DFT results

monoclinic LuCsC2O6 (space group C2/c), at 20 GPa | MS2 | effective mass of electrons: 1.46 m_e
ordered Sb2Se1.5Te1.5, freestanding sheet, -3% biaxial strain in its plane | DFT-LDA | effective mass of electrons: 0.13 m_e
cubic calcium metaniobate (space group Fm-3m) | DFT (PBE) | effective mass of electrons: 0.38 m_e
GaB5N6 (space group P-62m), -0.8% biaxial strain in the (11-20) plane | r2SCAN+D3(BJ) (remark: doubtful) | effective mass of electrons: 0.70 m_e
Si2GeN4 (space group P21/m), -1% uniaxial strain along [010] | GFN1-xTB (tight binding) | effective mass of electrons: 0.97 m_e
orthorhombic GeZrSi2O8 (space group Amm2), at 1.5 GPa | DFT (PBEsol) | effective mass of electrons: 0.36 m_e
Mn2P2O7 (space group P21/c), -0.8% biaxial strain in the (001) plane | DFT-LDA (remark: not the ground state) | effective mass of electrons: 2.90 m_e
orthorhombic Sn3HfO8 (space group Pmmm), +2.25% shear strain between [100] and [001] | rev-vdW-DF2 | effective mass of electrons: 0.23 m_e
cubic AlSr2SbO6 (space group Fm-3m), +0.75% uniaxial strain along [110] | DFT (PBE) | effective mass of electrons: 0.27 m_e
rhombohedral ordered Mg0.4Zn0.6O (space group R-3m), at 9 GPa | DFT (PBE) | effective mass of electrons: 0.27 m_e
strontium monoxide, freestanding sheet | r2SCAN meta-GGA | effective mass of electrons: 0.87 m_e
hexagonal Ba2LiNaP2 (space group P-62m) | DFT (PBEsol) | effective mass of electrons: 0.30 m_e
monoclinic V3Bi3N8 (space group Pm) | r2SCAN+D3(BJ) | effective mass of electrons: 0.85 m_e
Cd2ZnSeTe2 (space group P3m1), +0.75% biaxial strain in the (0001) plane | DFT (PBE) | effective mass of electrons: 0.06 m_e
orthorhombic Ag2HOI (space group Pnma) | DFT (PBEsol) | effective mass of electrons: 0.29 m_e
cubic PbZrBa2O6 (space group Fm-3m), +1.5% biaxial strain in the (111) plane | r2SCAN+rVV10 | effective mass of electrons: 0.37 m_e
normal spinel Mg2SnO4 (space group Fd-3m) | DFT (PBE) | effective mass of electrons: 0.26 m_e
KPb2Br5 (space group I4/mcm) | SCAN (remark: doubtful) | effective mass of electrons: 0.49 m_e
monoclinic TaScPb2S6 (space group C2/m) | DFT (PBE) (remark: doubtful) | effective mass of electrons: 0.45 m_e
rhombohedral ordered PbS0.4Se0.6 (space group R-3m) | DFT (PBE) (remark: doubtful) | effective mass of electrons: 0.14 m_e
AlB3N4 (space group Amm2) | DFT-LDA | effective mass of electrons: 0.77 m_e
rhombohedral ZrAl2SrO6 (space group R32), at 4 GPa | DFT (PBE) | effective mass of electrons: 1.42 m_e
orthorhombic Ga3PAsSb (space group Imm2), +2.4% uniaxial strain along [001] | GLLB-SC | effective mass of electrons: 0.05 m_e
rhombohedral YKS2 (space group R-3m), +0.5% uniaxial strain along [11-20] | r2SCAN meta-GGA (remark: doubtful) | effective mass of electrons: 0.58 m_e
orthorhombic manganomanganic oxide (space group Fdd2) | DFT (PBEsol) | effective mass of electrons: 1.51 m_e
tetragonal ordered Hf0.5Zr0.5O2 (space group I41/a), +1.5% uniaxial strain along [001] | r2SCAN meta-GGA | effective mass of electrons: 0.94 m_e
monoclinic In4YN5 (space group C2/m) | DFT (PBEsol) | effective mass of electrons: 0.09 m_e
MgZn3O4 (space group Pm) | PBEsol+D3 | effective mass of electrons: 0.20 m_e
monoclinic In2GeSiO7 (space group Cm) | DFT (PBEsol) | effective mass of electrons: 0.30 m_e
trigonal ordered MoS0.25Se1.75 (space group P3m1), +2% biaxial strain in the (0001) plane, other dimensions held | rev-vdW-DF2 | effective mass of electrons: 0.67 m_e
tetragonal Ga2YLaO6 (space group P4/mmm), at 12 GPa | rSCAN | effective mass of electrons: 0.54 m_e
2H-silver gallate | DFT (PBE) | effective mass of electrons: 0.30 m_e